First-principles data

HoTl [No. 63] by PBE => density 10.78 g/cm³, energy above competing phases 22 meV/atom, states at Fermi level 0.83 per eV per atom
TlPdSb₂O₈ [No. 2] by r2SCAN => density 7.71 g/cm³, cohesive energy 3.98 eV/atom